cubic CuFe2O4: theory against experiment

Density. Calculations give 5.42 g/cm³ with r2SCAN meta-GGA and 5.47 g/cm³ with r2SCAN+rVV10. Measurements give 5.42 g/cm³ (spinel, quenched).